{"formula": "bare α-Al2O3 (0001) substrate", "case": "surface Al atom (bonded to 3 O, and to N of the adsorbate; 0.4 Å above the adsorbate-free surface's top heavy atom) beside intact adsorbed benzotriazole, surface coverage 0.73 nm⁻²", "xc": "PBEsol ΔSCF on r²SCAN+rVV10 geometries", "remark": "its lab check passed, but had no case like this; its calibration, in a metal, may not carry over", "core-level Al 2p3/2 binding energy (from the vacuum level of the adsorbate-free surface, calibrated to one measured line) [eV]": 78.21}